Simulation summary

* amorphous SiO2 with 4.1 OH per nm², reaction [C4H11O2Si]* + Ru(tmm)(CO)3 → [C4H11O2Si]Ru(tmm)(CO)2* + CO (Ru(tmm)(CO)3 = tricarbonyl(trimethylenemethane)ruthenium) at a full inhibitor layer of butyltrihydroxysilane (bound by Si(nBu)(OH)3 + H* → SiC4H11O2* + H2O; 2.8 per nm²), less one molecule per cell,, 1.45 nm² cell, gas at 10 Pa: transition-state theory on optB88-vdW//r2SCAN+rVV10 (remark: not checked against measurements; from a constrained structure, not a true saddle; one patch of a glass that a learned potential made; the slab has a lower form; with estimated vibrations) log10 of the net rate per site in s⁻¹, ignoring competing reactions (150 °C) -12.5, log10 of the net rate per site in s⁻¹, ignoring competing reactions (250 °C) -10.5, log10 of the net rate per site in s⁻¹, ignoring competing reactions (350 °C) -9.0
* a-InGaZnO4 at a low density of 4.75 g/cm³, O atom (bonded to 3 Ga; 3.54 Å from the defect) at interstitial H (charge -1; as a hydroxyl; nearest metals Ga at 2.4 Å, Zn at 2.7 Å, In at 2.7 Å, In at 2.9 Å and Ga at 2.9 Å): r2SCAN (remark: such values missed their lab check; a learned potential made the glass; it may ionize in a larger cell; metals trap two of the electrons, and in HSE06 such forms are almost never as stable as charge +1) quadrupole coupling C_Q of ¹⁷O 5.53 MHz, field-gradient asymmetry η 0.30